DFT results

- diamond-cubic Ge (space group Fd-3m), Cd at a substitutional site (Cd_Ge), defect charge of -2: DFT-HSE06 Cd self-force constant (same in all directions) 9.1 eV/Å²